* the reaction HCHO* → CH2* + O* on Rh(111) precovered with 11.9 F per nm², 1.01 nm² cell: rev-vdW-DF2 (remark: not checked against measurements) energy of reaction with all species adsorbed separately 1.04 eV
* nickel disilicide [No. 225], scandium atom occupying a nickel lattice site (ScNi): PBEsol on r²SCAN geometries (remark: not checked against measurements) solution energy of Sc relative to bulk Sc and bulk Ni 3.25 eV